compound & space group & system & method & photoluminescence (PL) emission energy of divalent manganese from r2SCAN with a Hubbard U correction [eV] \\
\hline
Sr$_2$Ca$_4$OF$_{10}$ & No. 166 & ion: Mn2+ & r²SCAN+U, scaled to measurement & 2.41 \\
Na$_6$Ag$_4$Mg$_5$Si$_5$O$_{20}$ & No. 82 & - & r²SCAN+U, scaled to measurement & 2.32 \\
MgBeF$_4$ (magnesium beryllium fluoride) & No. 82 & - & r²SCAN+U, scaled to measurement & 2.55 \\
Mg$_2$CdS$_3$ (magnesium cadmium sulfide) & No. 12 & - & r²SCAN+U, scaled to measurement & 1.82 \\